At the r2SCAN level, Cu2GaGe (Cmcm) shows a magnetic moment of 0.00 μB per atom.
According to r2SCAN+U+rVV10, trigonal AuCr2O4Sb (P3, no. 143) has a cell volume per atom of 13.6 Å³/atom.
At the LDA+U, by the generalised Bloch theorem level, rhombohedral Ba4Ir2O12Ti (R-3m, no. 166) shows a spin-spiral stabilisation energy relative to the most stable collinear order (generalised Bloch theorem) of 3.1 meV per magnetic atom and a pitch length of the magnetic spiral calculated with the generalized Bloch theorem of 19 angstrom.
At the r2SCAN level, tetragonal B4Mn4TaW2 (I4/mmm, no. 139) shows a largest local moment of 1.90 Bohr magnetons, a Js of 0.78 T, a magnitude of the spin polarization at the Fermi level of 36 % and a FM stabilisation energy against the most favourable competing order of 7.3 meV per magnetic atom.
According to G₀W₀@r2SCAN (with r2SCAN's spin-orbit coupling added), ilmenite-type O3SnTi has a computed direct bandgap Eg,dir (G0W0 with SOC) of 3.27 eV and a computed G0W0+SOC direct–fundamental gap difference of 0.43 eV.
At the r2SCAN+rVV10 level, monoclinic Ga3S7 (Pc, no. 7) shows a cell volume per atom of 23.4 Å³/atom.
According to r2SCAN+rVV10, tetragonal BeCu2SiTe4 (I-42m, no. 121) has an elastic shear modulus of 32 GPa and a modulus of elasticity in tension of 81 GPa.
According to HSE06, monoclinic Fe2O4Pb (P21, no. 4) has a largest local moment of 3.74 Bohr magnetons, a Js of 0.00 T and a FM stabilisation energy against the most favourable competing order of -288 meV per magnetic atom.
At the r2SCAN level, the (311) surface of cubic Fe4ScZr (F-43m, no. 216) shows an E_surf of 2.26 J m-2.
According to HSE06, orthorhombic Br3HMn4Te2 (P2221, no. 17) has a HSE06-calculated average altermagnetic (AM) splitting of opposite-spin bands of 0.404 eV.
According to r2SCAN, the (102) surface of LiMnAs (P4/nmm) has an E_surf of 0.71 J m-2.
At the r2SCAN+rVV10 level, orthorhombic CdCu3S5Sb (Pmn21, no. 31) shows a cell volume per atom of 20.2 Å³/atom.